First-principles data

r2SCAN with HSE06's shift gives a-Zn$_{0.36}$Ga$_{0.25}$Si$_{0.25}$In$_{0.14}$O$_{1.445}$ (remark: a learned potential made the glass) a refractive index at a wavelength of 633 nm of 1.824. r2SCAN with HSE06's shift gives a-In$_{0.52}$Ga$_{0.39}$Zn$_{0.09}$O$_{1.45}$ (remark: a learned potential made the glass) a refractive index at a wavelength of 633 nm of 2.038. r2SCAN with HSE06's shift gives a-In$_{0.66}$Ge$_{0.19}$Ga$_{0.15}$O$_{1.595}$ (remark: a learned potential made the glass) a refractive index at a wavelength of 633 nm of 2.033. r2SCAN with HSE06's shift gives a-Sn$_{0.62}$Zn$_{0.38}$O$_{1.62}$ (remark: a learned potential made the glass) a refractive index at a wavelength of 633 nm of 2.063.